DFT results

PET-OMat-S (machine-learned potential) predicts that Zn2TiO4 [P4322] (-1.5% biaxial strain in the (001) plane) has an E(ε) − E(0) of 2.957 meV atom⁻¹ and a half-trace of the in-plane stress tensor (compression negative) of -2.862 GPa.
PET-MAD-S 1.6 (machine-learned potential) predicts that Cu₃Ni₃Sn₂ [Pm] (under biaxial strain of -1.2% in the (010) plane) has an E(ε) − E(0) of 2.917 meV atom⁻¹ and a half-trace of the in-plane stress tensor (compression negative) of -3.035 GPa.
r²SCAN gives Pt₄NiCu₅ [P4/mmm] (under biaxial strain of +2% in the (001) plane) an E(ε) − E(0) of 2.651 meV atom⁻¹ and a half-trace of the in-plane stress tensor (compression negative) of 1.825 GPa.
DFT-LDA predicts that RbLi₃S₂ [C2/m] (under biaxial strain of +1.5% in the (100) plane) has an E(ε) − E(0) of 1.544 meV atom⁻¹ and a half-trace of the in-plane stress tensor (compression negative) of 0.817 GPa.
PET-MAD-S 1.6 (machine-learned potential) gives Al₅Ga₃N₈ [C222] (uniaxial strain ∥ [100]: +0.75%) an E(ε) − E(0) of 0.684 meV atom⁻¹ and a uniaxial tensile stress (negative in compression) of 3.374 GPa.
PET-OMat-S (machine-learned potential) gives Ta₇Mo [R-3m] (uniaxial strain ∥ [1-100]: +1.2%) an E(ε) − E(0) of 0.813 meV atom⁻¹ and a uniaxial tensile stress (negative in compression) of 1.198 GPa.
GGA-PBEsol predicts that MgHg₇S₄Se₄ [P3m1] (under biaxial strain of +1.2% in the (11-20) plane) has an E(ε) − E(0) of 1.526 meV atom⁻¹ and a half-trace of the in-plane stress tensor (compression negative) of 0.825 GPa.
r²SCAN gives L12 TiPt₃ [Pm-3m] (uniaxial strain ∥ [001]: +1%, transverse dimensions constant) an E(ε) − E(0) of 1.645 meV atom⁻¹ and a uniaxial tensile stress (negative in compression) of 3.554 GPa.